Simulation summary

Q: What does DD-r2SCAN give for a pair made of a gold substitutional and a manganese interstitial defect in diamond cubic elemental silicon [Fd-3m, #227] (N↑ − N↓ equivalent to 3 μB at q = +1 and 4 μB at q = 0) (remark: may be a broken-symmetry spin state; such values missed their lab check)?
A: The emission width at 0 K (electron capture at charge +1) is 0.09 eV and the emission width at 0 K (hole capture at charge 0) is 0.10 eV.